compound; symmetry; system; functional; volume [Å³ per atom]
rhombohedral Cd2 Ga2 O5; R3m, No. 160; -; HSE06; 12.5
monoclinic Al3 Cu1; C2/c, No. 15; -; HISS; 15.0
tetragonal C2 Ge7 Sn1; I-4m2, No. 119; -; vdW-DF-cx; 19.6
tetragonal La1 N1 Si2 Ti2; I4/mmm, No. 139; -; HISS; 17.3
HfTiWC2; R3m; -; r2SCAN; 12.5
monoclinic As1 H1 Sr1; P2_1/m, No. 11; -1.6% equibiaxial strain in (010); rVV10+SOC; 22.1
VCo3Al2; P4/mmm; -; SevenNet-0 (machine-learned potential); 11.8
monoclinic C3 Mg2 N6 Zn1; C2/m, No. 12; P = 16 GPa; HISS+SOC; 9.3
trigonal As1 Mg2 P1 Sr1; P3m1, No. 156; -; WC; 23.7
LaAgMo2O8; I-4; at 10 GPa; PBEsol; 12.3
hexagonal Ag1 Ge1 Y1; P6_3mc, No. 186; -; LDA; 19.7
orthorhombic Rh5 Sc1; Cmmm, No. 65; -; HSE06; 14.3
tetragonal C1 Ge2 Pb2 Ta1; I-4m2, No. 119; -; HSE06; 22.7
orthorhombic Pt1 Ta5; Cmmm, No. 65; -; MACE-MPA-0 (machine-learned potential); 17.8
tetragonal Al1 Cd1 La2; P4/mmm, No. 123; -; LDA; 26.6
rhombohedral Al1 P1 S1 Zn1; R3m, No. 160; -; r2SCAN; 20.0